PW91 run on MnPd2Sb (P4/mmm, No. 123), no spin (remark: doubtful: it includes the strain energy of another functional's geometry) finished: total energy relative to the ferromagnetically initialized calculation = 1210 meV per Mn atom
DFT (LDA) run on CsMnP (P4/nmm, No. 129), no spin (remark: doubtful: it includes the strain energy of another functional's geometry) finished: total energy relative to the ferromagnetically initialized calculation = 71.64 meV per Mn atom
DFT-PBEsol run on FeB-type manganese monoboride (Pnma, No. 62), spins alternating (010) planes (remark: doubtful: it includes the strain energy of another functional's geometry) finished: total energy relative to the ferromagnetically initialized calculation = 153.7 meV per Mn atom
DFT-r2SCAN run on MnSbSe2I (C2/m), no spin finished: total energy relative to the ferromagnetically initialized calculation = 2720 meV per Mn atom